Calculations on Ge₃Si in P4̄m2, No. 115 with r2SCAN yield a volume of 22 Å³/atom. Calculations on Ag3Au3Sn2 in P-6m2 with r2SCAN+rVV10 (remark: doubtful: it includes the strain energy of another functional's geometry) yield an energy of formation of 0.0 eV/atom. With PBE, we obtain for ZnMg₂STe₂ in P3m1, No. 156 a volume of 29 Å³/atom. Calculations on PtTaSe₄ in C2/m, No. 12 (P = 2 GPa) with LDA yield a density of states within about 0.2 eV of the Fermi level of 0.570 states/eV per atom. With PBEsol, we obtain for Ta₂O₅ in Cmmm, No. 65 ([100] axis strained by +4.5%, remaining dimensions unchanged) a hole mass (harmonic mean over directions) of 2.317 m_e, an energy relative to the unstrained cell of 29.45 meV/atom and a uniaxial stress, positive in tension of 14.78 GPa. With PBE, we obtain for HfZr2Ti2N5 in I4/mmm (+2.4% biaxial strain in the (110) plane) a density of states within about 0.2 eV of the Fermi level of 0.425 states/eV per atom, an energy relative to the unstrained cell of 21.38 meV/atom and a mean in-plane stress, positive in tension of 12.18 GPa. With SevenNet-0 (machine-learned potential), we obtain for Ni₂Co₂RuSi₁₀ in I4mm, No. 107 (biaxially strained by -0.75% in the (001) plane) an energy relative to the unstrained cell of 0.237 meV/atom and a mean in-plane stress, positive in tension of -0.374 GPa. With WC, we obtain for Ag₃Pb₃AsP₂ in P6̄, No. 174 (remark: doubtful: it includes the strain energy of another functional's geometry) an energy of formation of 0.1 eV/atom. Calculations on TiSi₂ in Fm3̄m, No. 225 with SevenNet-l3i5 (machine-learned potential) yield a lowest optical phonon at the zone centre (negative if imaginary) of 264.6 cm⁻¹. With r2SCAN, we obtain for NbSiC₂ in P3m1, No. 156 ((0001) biaxial strain, ε∥ = +2%, ε⊥ = 0) a mean distance to the nearest neighbour of 1.981 Å, a shortest distance from C to its first shell of neighbours of 1.884 Å and a longest distance from C to its first shell of neighbours of 2.197 Å. Calculations on V₂CrRb₃O₈ in P3̄m1, No. 164 with r2SCAN yield a largest spin moment on one atom of 2.800 μB. Calculations on AlSc₂N₃ in I4̄m2, No. 119 with GW (G0W0@PBE) yield a calculated band gap of 3.2 eV. Calculations on Gd₂GeAs₂ in Ibam, No. 72 with PBE+U yield a lattice constant a of 5.905 Å, a lattice constant b of 15.66 Å and a lattice constant c of 5.747 Å. With PBE, we obtain for AlIn₂N₃ in Cmc2₁, No. 36 (P = 10 GPa) a longest distance from In to its first shell of neighbours of 2.165 Å and a change in volume of -5.918 %. With PBE, we obtain for PbZrSrBaO₆ in F4̄3m, No. 216 a calculated smallest direct gap of 2.664 eV. With PBEsol, we obtain for AlWTi in Fmm2, No. 42 a lattice constant a of 4.610 Å, a lattice constant b of 13.96 Å, a lattice constant c of 8.749 Å, a density of 9.154 g/cm³, a mean distance to the nearest neighbour of 2.674 Å and a shortest distance from Ti to its first shell of neighbours of 2.673 Å.